PBEsol (partly with r2SCAN force constants) + T-matrix and Boltzmann transport run on wurtzite ZnO [P63mc], P on O's site, neutral, 1 unpaired electron, 1e20 defects/cm³ (remark: the same calculation in r2SCAN missed its lab check; leaves out scattering by the defect's spin or reorientation; the change in the bonds probably reaches beyond the atoms calculated; sensitive to a small gap between the defect's levels) finished: lattice thermal conductivity perpendicular to the c axis at 300 K = 26.9 W/m·K, c-axis lattice thermal conductivity κ_L at 300 K = 30.4 W/m·K
HSE06 (partly with r2SCAN force constants) + T-matrix and Boltzmann transport run on corundum-type gallium(III) oxide, H at an interstitial site, defects of charge +1, no scattering by free electrons or holes, mean over crystal directions (remark: the same calculation in r2SCAN missed its lab check on dopants that give free carriers; the defect's scattering is probably a little low) finished: phononic thermal conductivity at 300 K with 1 × 10¹⁷ defects per cubic centimeter = 14.7 W/m·K, phonon heat conductivity for 1 × 10¹⁸ defects per cubic centimetre at 300 K = 14.7 W/m·K, lattice thermal conductivity κ_l (300 K, 1e19 defects/cm³) = 14.6 W/m·K, lattice contribution to the thermal conductivity at 300 K with 1 × 10²⁰ defects per cm³ = 13.9 W/m·K, κ_L at 300 K with 1 × 10²¹ defects/cm³ = 10.2 W/m·K
HSE06 (partly with r2SCAN force constants) + T-matrix and Boltzmann transport run on 4H-SiC [P63mc], Zn on Si's site, 4H polytype, hexagonal (h) Si site, neutral, 2 unpaired electrons, 1e20 defects/cm³, averaged over directions (remark: the same calculation in r2SCAN missed its lab check; leaves out scattering by the defect's spin or reorientation; rough, as its electronic state depends on the k-points) finished: phonon thermal conductivity at 300 K with the defect's mass mismatch but unchanged force constants = 265 W/m·K, phonon thermal conductivity at 300 K with defect-induced force-constant changes but no mass difference = 208 W/m·K
HSE06 (partly with r2SCAN force constants) + T-matrix and Boltzmann transport run on C [Fd-3m], V on C's site, charge -1, 2 unpaired electrons, no free-carrier scattering (remark: the same calculation in r2SCAN missed its lab check on dopants that give free carriers; leaves out scattering by the defect's spin or reorientation; from a small supercell, whose images affect the defect strongly) finished: phononic thermal conductivity at 300 K with 1 × 10¹⁷ defects per cubic centimeter = 2590 W/m·K, phonon heat conductivity for 1 × 10¹⁸ defects per cubic centimetre at 300 K = 2410 W/m·K, lattice thermal conductivity κ_l (300 K, 1e19 defects/cm³) = 1640 W/m·K, lattice contribution to the thermal conductivity at 300 K with 1 × 10²⁰ defects per cm³ = 599 W/m·K
PBEsol (partly with r2SCAN force constants) + T-matrix and Boltzmann transport run on argutite (germania), germanium monovacancy (V_Ge), charge state -4, free-carrier scattering neglected, defect concentration 1 × 10²⁰ cm⁻³, directionally averaged (remark: the same calculation in r2SCAN missed its lab check on dopants that give free carriers; the defect's scattering is probably a little low; the change in the bonds probably reaches beyond the atoms calculated; a lower structure may have been missed; this charge state may not be the stable one) finished: 300 K lattice thermal conductivity with phonon MFPs boundary-limited to 20 nm = 10.2 W/m·K, 300 K lattice thermal conductivity with phonon MFPs boundary-limited to 100 nm = 15.9 W/m·K, 300 K lattice thermal conductivity with phonon MFPs boundary-limited to 1000 nm = 23.0 W/m·K
r2SCAN + T-matrix and Boltzmann transport run on gallium nitride, O at an interstitial site, isotropic average, with 1e20 neutral defects per cm³ (remark: this method missed its lab check; rough, as an atom is too loosely held to be harmonic) finished: lattice thermal conductivity at 300 K with defect scattering from force-constant changes only (defect mass neglected) = 105 W/m·K
HSE06 (partly with r2SCAN force constants) + T-matrix and Boltzmann transport run on cubic BAs [F-43m], interstitial Fe, neutral, 2 unpaired electrons, 1e20 defects/cm³ (remark: the same calculation in r2SCAN missed its lab check; leaves out scattering by the defect's spin or reorientation; from a small supercell, whose images affect the defect strongly) finished: lattice thermal conductivity at 300 K with defect scattering from force-constant changes only (defect mass neglected) = 189 W/m·K
HSE06 (partly with r2SCAN force constants) + T-matrix and Boltzmann transport run on zinc-blende GeSi, substitutional Sb impurity at the Si site, ordered structure, +1 charge state, electron-phonon scattering neglected (remark: the same calculation in r2SCAN missed its lab check on dopants that give free carriers; the real, disordered material conducts heat much less well) finished: phononic thermal conductivity at 300 K with 1 × 10¹⁷ defects per cubic centimeter = 132 W/m·K, phonon heat conductivity for 1 × 10¹⁸ defects per cubic centimetre at 300 K = 127 W/m·K, lattice thermal conductivity κ_l (300 K, 1e19 defects/cm³) = 102 W/m·K, lattice contribution to the thermal conductivity at 300 K with 1 × 10²⁰ defects per cm³ = 56.0 W/m·K, κ_L at 300 K with 1 × 10²¹ defects/cm³ = 21.1 W/m·K
PBEsol (partly with r2SCAN force constants) + T-matrix and Boltzmann transport run on zinc-blende aluminum phosphide [F4̄3m, #216], substitutional As impurity at the Al site, 1×10²⁰ cm⁻³ of defects in the +2 charge state, neglecting phonon-carrier scattering (remark: the same calculation in r2SCAN missed its lab check on dopants that give free carriers) finished: phonon thermal conductivity at 300 K with the defect's mass mismatch but unchanged force constants = 51.1 W/m·K
HSE06 (partly with r2SCAN force constants) + T-matrix and Boltzmann transport run on zinc-blende boron phosphide, substitutional F impurity at the P site, 1 x 10^20 uncharged defects per cm³, fluorine relaxed away from the ideal site (remark: the same calculation in r2SCAN missed its lab check; from a small supercell, whose images affect the defect strongly) finished: phonon thermal conductivity at 300 K with the defect's mass mismatch but unchanged force constants = 454 W/m·K, phonon thermal conductivity at 300 K with defect-induced force-constant changes but no mass difference = 137 W/m·K
PBEsol (partly with r2SCAN force constants) + T-matrix and Boltzmann transport run on indium nitride, substitutional Al impurity at the In site, isotropic average, with 1e20 neutral defects per cm³ (remark: the same calculation in r2SCAN missed its lab check; the host's gap nearly or wholly closes in this functional) finished: 300 K lattice thermal conductivity with phonon MFPs boundary-limited to 20 nm = 9.60 W/m·K, 300 K lattice thermal conductivity with phonon MFPs boundary-limited to 100 nm = 21.0 W/m·K, 300 K lattice thermal conductivity with phonon MFPs boundary-limited to 1000 nm = 40.4 W/m·K
PBEsol (partly with r2SCAN force constants) + T-matrix and Boltzmann transport run on gallium antimonide, substitutional C impurity at the Ga site, 1×10²⁰ cm⁻³ of defects in the +1 charge state, neglecting phonon-carrier scattering (remark: the same calculation in r2SCAN missed its lab check on dopants that give free carriers; the defect's scattering is probably a little low; the host's gap nearly or wholly closes in this functional; sensitive to a small gap between the defect's levels) finished: 300 K lattice thermal conductivity with phonon MFPs boundary-limited to 20 nm = 3.22 W/m·K, 300 K lattice thermal conductivity with phonon MFPs boundary-limited to 100 nm = 6.47 W/m·K, 300 K lattice thermal conductivity with phonon MFPs boundary-limited to 1000 nm = 12.9 W/m·K
HSE06 (partly with r2SCAN force constants) + T-matrix and Boltzmann transport run on c-indium(III) oxide, substitutional Zn impurity at the In site, indium site of C2 point symmetry, charge q = -1, scattering from mobile carriers omitted (remark: the same calculation in r2SCAN missed its lab check on dopants that give free carriers; the defect's scattering is probably a little low) finished: phononic thermal conductivity at 300 K with 1 × 10¹⁷ defects per cubic centimeter = 12.8 W/m·K, phonon heat conductivity for 1 × 10¹⁸ defects per cubic centimetre at 300 K = 12.8 W/m·K, lattice thermal conductivity κ_l (300 K, 1e19 defects/cm³) = 12.7 W/m·K, lattice contribution to the thermal conductivity at 300 K with 1 × 10²⁰ defects per cm³ = 12.3 W/m·K, κ_L at 300 K with 1 × 10²¹ defects/cm³ = 9.82 W/m·K
PBEsol (partly with r2SCAN force constants) + T-matrix and Boltzmann transport run on indium gallium zinc oxide [R3m, #160], substitutional Ge impurity at the Ga site, ordered cell, q = +1, no phonon-electron scattering, n_def = 1e20 cm⁻³, isotropic average (remark: the same calculation in r2SCAN missed its lab check on dopants that give free carriers; the real, disordered material conducts heat much less well) finished: phonon thermal conductivity at 300 K with the defect's mass mismatch but unchanged force constants = 23.2 W/m·K
HSE06 (partly with r2SCAN force constants) + T-matrix and Boltzmann transport run on wurtzite AlN [P63mc], Zn on Al's site, charge -1, no free-carrier scattering, 1e20 defects/cm³, averaged over directions (remark: the same calculation in r2SCAN missed its lab check on dopants that give free carriers; the defect's scattering is probably a little low) finished: phonon thermal conductivity at 300 K with defect-induced force-constant changes but no mass difference = 250 W/m·K
PBEsol (partly with r2SCAN force constants) + T-matrix and Boltzmann transport run on indium phosphide, F at an interstitial site, q = -1, without phonon-carrier scattering (remark: the same calculation in r2SCAN missed its lab check on dopants that give free carriers; the defect's scattering is probably a little low) finished: phononic thermal conductivity at 300 K with 1 × 10¹⁷ defects per cubic centimeter = 51.1 W/m·K, phonon heat conductivity for 1 × 10¹⁸ defects per cubic centimetre at 300 K = 50.6 W/m·K, lattice thermal conductivity κ_l (300 K, 1e19 defects/cm³) = 46.3 W/m·K, lattice contribution to the thermal conductivity at 300 K with 1 × 10²⁰ defects per cm³ = 29.8 W/m·K, κ_L at 300 K with 1 × 10²¹ defects/cm³ = 13.3 W/m·K
HSE06 (partly with r2SCAN force constants) + T-matrix and Boltzmann transport run on α-aluminum oxide [R3̄c, #167], substitutional Mo impurity at the Al site, charge state +3, free-carrier scattering neglected, defect concentration 1 × 10²⁰ cm⁻³, directionally averaged (remark: the same calculation in r2SCAN missed its lab check on dopants that give free carriers; the defect's scattering is probably a little low; may not be converged in the phonon mesh) finished: phonon thermal conductivity at 300 K with defect-induced force-constant changes but no mass difference = 28.8 W/m·K
r2SCAN + T-matrix and Boltzmann transport run on wurtzite BeO [P63mc], Cr on Be's site, charge -1, 5 unpaired electrons, no free-carrier scattering, 1e20 defects/cm³, averaged over directions (remark: this method missed its lab check on dopants that give free carriers; leaves out scattering by the defect's spin or reorientation) finished: phonon thermal conductivity at 300 K with the defect's mass mismatch but unchanged force constants = 198 W/m·K
HSE06 (partly with r2SCAN force constants) + T-matrix and Boltzmann transport run on magnesium oxide, substitutional Pt impurity at the Mg site, 1×10²⁰ cm⁻³ of defects in the +2 charge state, neglecting phonon-carrier scattering (remark: the same calculation in r2SCAN missed its lab check on dopants that give free carriers; the defect's scattering is probably a little low) finished: 300 K lattice thermal conductivity with phonon MFPs boundary-limited to 20 nm = 15.9 W/m·K, 300 K lattice thermal conductivity with phonon MFPs boundary-limited to 100 nm = 23.3 W/m·K, 300 K lattice thermal conductivity with phonon MFPs boundary-limited to 1000 nm = 29.5 W/m·K
HSE06 (partly with r2SCAN force constants) + T-matrix and Boltzmann transport run on β-silicon nitride, substitutional H impurity at the N site, H relaxed away from the 2c N site (site on the triad axis), neutral charge state, 1E20 defects/cc, mean over directions (remark: the same calculation in r2SCAN missed its lab check; this method makes the pure crystal's conductivity far too high; rough, as an atom is too loosely held to be harmonic) finished: 300 K lattice thermal conductivity with phonon MFPs boundary-limited to 20 nm = 17.9 W/m·K, 300 K lattice thermal conductivity with phonon MFPs boundary-limited to 100 nm = 33.1 W/m·K, 300 K lattice thermal conductivity with phonon MFPs boundary-limited to 1000 nm = 52.4 W/m·K
r2SCAN + T-matrix and Boltzmann transport run on monoclinic hafnia, substitutional H impurity at the O site, threefold-coordinated O site, +1 charge state, free-carrier scattering neglected, defect concentration 1×10²⁰ cm⁻³, directionally averaged (remark: this method missed its lab check on dopants that give free carriers; the host's anharmonic force constants fit less well than usual) finished: phonon thermal conductivity at 300 K with the defect's mass mismatch but unchanged force constants = 13.0 W/m·K
HSE06 (partly with r2SCAN force constants) + T-matrix and Boltzmann transport run on cassiterite (tin dioxide), substitutional Fe impurity at the Sn site, isotropic average, defect density 1e20 cm-3, +1 charge state, 3 unpaired spins, electron-phonon scattering not included (remark: the same calculation in r2SCAN missed its lab check on dopants that give free carriers; the defect's scattering is probably a little low; leaves out scattering by the defect's spin or reorientation; the change in the bonds probably reaches beyond the atoms calculated) finished: 300 K lattice thermal conductivity with phonon MFPs boundary-limited to 20 nm = 10.6 W/m·K, 300 K lattice thermal conductivity with phonon MFPs boundary-limited to 100 nm = 19.0 W/m·K, 300 K lattice thermal conductivity with phonon MFPs boundary-limited to 1000 nm = 29.7 W/m·K
PBEsol (partly with r2SCAN force constants) + T-matrix and Boltzmann transport run on gallium arsenide, substitutional Ni impurity at the Ga site, defect density 1e20 cm-3, -1 charge state, 2 unpaired spins, electron-phonon scattering not included (remark: the same calculation in r2SCAN missed its lab check on dopants that give free carriers; the defect's scattering is probably a little low; leaves out scattering by the defect's spin or reorientation; from a small supercell, whose images affect the defect strongly; sensitive to a small gap between the defect's levels) finished: 300 K lattice thermal conductivity with phonon MFPs boundary-limited to 20 nm = 4.99 W/m·K, 300 K lattice thermal conductivity with phonon MFPs boundary-limited to 100 nm = 8.98 W/m·K, 300 K lattice thermal conductivity with phonon MFPs boundary-limited to 1000 nm = 13.2 W/m·K
HSE06 (partly with r2SCAN force constants) + T-matrix and Boltzmann transport run on cubic boron nitride, substitutional O impurity at the N site, 1×10²⁰ cm⁻³ of defects in the +1 charge state, neglecting phonon-carrier scattering (remark: the same calculation in r2SCAN missed its lab check on dopants that give free carriers; the defect's scattering is probably a little low) finished: phonon thermal conductivity at 300 K with defect-induced force-constant changes but no mass difference = 741 W/m·K